elementary step CH₃NH₂* → CH₃NH* + H* at the Al/Ru-terminated (110) surface of RuAl / harmonic transition-state theory on rev-vdW-DF2 (remark: this method missed its lab check on barriers) / log10(k_f/s⁻¹) at 200 °C: 3.0 / log10(k_f/s⁻¹) at 300 °C: 4.7 / log10(k_f/s⁻¹) at 400 °C: 5.9 / log10 of the reverse rate constant in s⁻¹ at 300 °C, per site at unit coverages: 2.3 / log10 of the reactive uptake coefficient per gas-surface collision at T = 300 °C: -1.7
the reaction Mo(CH3C(O)CHC(CH2)O)(acac)* → Mo(acac)* + CH3C(O)CHC(CH2)O* on Mo(111), acac: acetylacetonate / harmonic transition-state theory on optB88-vdW//rev-vdW-DF2 (remark: the same calculation in rev-vdW-DF2 missed its lab check on barriers; close to its periodic image, so may depend on the cell's size; the barrier may be far too high, as the path may not begin at the reactant's lowest pose) / log10(k_f/s⁻¹) at 200 °C: 6.9 / log10(k_f/s⁻¹) at 300 °C: 8.0 / log10(k_f/s⁻¹) at 400 °C: 8.8 / log10 of the reverse rate constant in s⁻¹ at 300 °C, per site at unit coverages: 5.4
reaction Ru(C6H6)(chd)* → Ru(cyclo[CH2CHCHCHCHCH])(C6H6)* + H* on Ru(10-11), chd: 1,3-cyclohexadiene / harmonic transition-state theory on optB88-vdW//rev-vdW-DF2 (remark: the same calculation in rev-vdW-DF2 missed its lab check on barriers) / log10(k_f/s⁻¹) at 200 °C: 5.4 / log10(k_f/s⁻¹) at 300 °C: 6.8 / log10(k_f/s⁻¹) at 400 °C: 7.7 / log10 of the reactive uptake coefficient per gas-surface collision at T = 300 °C: 0.0
the reaction HCOO* → HCO* + O* on Rh(100) / harmonic transition-state theory on rev-vdW-DF2 (remark: this method missed its lab check on barriers) / log10(k_f/s⁻¹) at 200 °C: 3.3 / log10(k_f/s⁻¹) at 300 °C: 4.8 / log10(k_f/s⁻¹) at 400 °C: 5.9 / log10 of the reverse rate constant in s⁻¹ at 300 °C, per site at unit coverages: 4.4
Langmuir–Hinshelwood step cyclo[C(CHO)CHCHCHCH](a) + O(a) → cyclo[C(CO)CHCHCHCH](a) + OH(a) over Ir(100) / harmonic transition-state theory on RPBE//rev-vdW-DF2 / common logarithm of the rate constant of the forward reaction in s⁻¹ per site, at 200 °C and unit coverages: 5.6 / common logarithm of the rate constant of the forward reaction in s⁻¹ per site, at 300 °C and unit coverages: 6.8 / common logarithm of the rate constant of the forward reaction in s⁻¹ per site, at 400 °C and unit coverages: 7.7 / log10 of the reverse rate constant in s⁻¹ at 300 °C, per site at unit coverages: 2.6